Calculated properties

At the r2SCAN+rVV10 level, rutile TiO2 (P42/mnm) shows a formation enthalpy of -3.37 eV atom⁻¹. When it is measured, the formation enthalpy is -944 kJ/mol (rutile, 298 K). According to r2SCAN, the (011) surface of Nb2C (Pnma) has an adsorption energy E_ads of H at the r2SCAN level of -1.29 eV, an adsorption energy E_ads of Cl at the r2SCAN level of -2.78 eV and a r2SCAN adsorption energy of H relative to that of Cl of 1.49 eV. According to r2SCAN, the (01-18) facet of CaNi4O8 (R-3m) has a surface energy of 0.91 J/m^2. At the r2SCAN level, the (110) surface of Y4C5 (Pbam) (remark: on (110), with the saddle 0.04 eV below the gas) shows a dissociative adsorption barrier of gas-phase H2 (r2SCAN) of 0 eV. According to r2SCAN+rVV10, the (0 0 1) facet of TlHo3Te2 (Immm) has a workfunction of 3.17 eV. At the r2SCAN level, ErZr2Sn (Cmcm) shows a compression modulus of 82 GPa. At the r2SCAN+rVV10 level, MgIn2N2 (P63/mmc) shows an average surface energy of the equilibrium crystal shape of 1.55 J/m^2, an area fraction of the dominant facet family in the Wulff shape of 35 %, a flatness of the Wulff construction of 1, an elongation of the Wulff polyhedron of 1.35, a sphericity of the equilibrium crystal shape of 0.95 and a formation energy of a 5 nm nanoparticle of -0.230 eV atom⁻¹. According to HSE06, CaSc2Te4 (P2/m) has a calculated smallest direct gap of 0.87 eV and a calculated band-gap energy (incl. SOC) of 0.56 eV. At the r2SCAN level, Mn5Ge2Si (Cmcm) shows an atomic volume of 13.5 Å^3/atom. At the r2SCAN level, the (1 1 2) facet of LuNiBC (P4/nmm) (no spin) shows a workfunction of 3.97 eV. At the r2SCAN level, the (010) surface of Lu2Cu2Ga3 (Cmmm) shows a molecular NH3 adsorption energy (DFT, r2SCAN) of -1.07 eV. At the r2SCAN level, TiVGaC (P63mc) shows an atomic volume of 12.6 Å^3/atom. At the RPBE level, the (0 0 1) facet of LaPd2Ge2 (I4/mmm) (slab: large) shows a RPBE adsorption energy of H of -0.063 eV. At the r2SCAN level, NdMn2Si2 (I4/mmm) shows a D_calc of 5.80 g/cc, a decomposition energy (negative if stable) of -82 meV atom⁻¹ and a D(E_F) of 0.63 per eV per atom. According to r2SCAN+U, PbNi6Mn2Te3O18 (P63/m) has a magnetization M of 0.00 μB/atom. At the r2SCAN+rVV10 level, RbGaSn3 (I4mm) shows a magnetization M of 0.00 μB/atom.